Computed values

| Crystal | Case | Theory | Remark | N(EF) in cation plane 7 [per eV per cation] | N(EF) in cation plane 8 [per eV per cation] |
|---|---|---|---|---|---|
| wurtzite-phase Al₀.₆₇Sc₀.₃₃N(0001) layer between two tungsten (110) contacts held at the same potential | 8 cation planes thick, ordered alloy with zigzag chains of the rarer cation, bcc W strained to fit the film, abrupt single-domain model, polarized from bottom to top, with one N moved from the film's outermost layer into the electrode at the bottom interface, one per 83 Å², neutral cell, planes counted from the interface that the polarization points away from | r²SCAN+rVV10 | not checked against measurements | 0.0091 | 0.044 |